Calculated properties

PbHf0.75Ge0.25O3/PbHfO3 heterojunction, strained to PbHfO3 (001) by a dielectric-dependent hybrid + spin-orbit coupling -> barrier height for holes going from PbHf0.75Ge0.25O3 to PbHfO3 -0.128 eV, calculated band gap Eg of PbHf0.75Ge0.25O3 3.390 eV, calculated band gap Eg of PbHfO3 3.484 eV
β-AlIn0.25Ga0.75O3/β-AlGaO3 heterojunction, strained to β-AlIn0.25Ga0.75O3 (010) by a dielectric-dependent hybrid + spin-orbit coupling (remark: this method failed a lab check: barrier for holes) -> barrier height for holes going from β-AlIn0.25Ga0.75O3 to β-AlGaO3 -0.066 eV
AlGaN (18.75% Al)/In0.125Al0.5Ga0.375N heterojunction, strained to GaN (10−10) by HSE06 + spin-orbit coupling (remark: this method failed a lab check: barrier for holes) -> barrier height for holes going from Al0.1875Ga0.8125N to In0.125Al0.5Ga0.375N -0.007 eV
KTaO3/Ca0.5Pb0.5HfO3 on KTaO3(001) by a dielectric-dependent hybrid + spin-orbit coupling -> barrier height for holes going from KTaO3 to Ca0.5Pb0.5HfO3 -1.149 eV, calculated band gap Eg of KTaO3 3.775 eV, calculated band gap Eg of Ca0.5Pb0.5HfO3 4.327 eV